DD-PBE0 on HSE06 geometries predicts that the complex formed by Al at the Ga position and Li at the Ga position (Al_Ga–Li_Ga) in hexagonal gallium nitride (charge -1, spin 1/2, about C1 symmetry, nucleus: Ga with 4 N at 1.93 to 1.97 Å, 1.94 Å from the atom with the most spin) has an e²qQ/h for ⁶⁹Ga of 15.5 MHz and a Voronoi atomic spin population ρ of -0.005 electrons.